First-principles data

crystal  space group  system  theory  remark  result
orthorhombic TiMn2Pt3  Cmmm, orthorhombic  -  SevenNet-0 (machine-learned potential)  not the ground state; doubtful: it relaxed to a cell whose proportions differ from the given one's by over 8%  softest optical mode frequency at q = 0 (negative if unstable) 40.80 cm⁻¹
tetragonal Y2ScIn2  P4/mbm, tetragonal  (100) facet, 3.9 Å thick film  r²SCAN+D3(BJ)  -  calculated energy gap 0.00 eV